First-principles data

Within hybrid DFT (HSE06), a Ga vacancy with added 3 H near the interface of amorphous Al2O3 on amorphous InGaZnO4 (2.2 Å into the amorphous InGaZnO4 from interface 1) (remark: one site in one model; includes a wider rearrangement of the stack; not checked against measurements) is found to have an energy gained by binding 3 separate interstitial H atoms from 4.7 Å into a-InGaZnO4 (positive if bound), EF at the middle of the a-InGaZnO4 band gap of -0.29 eV.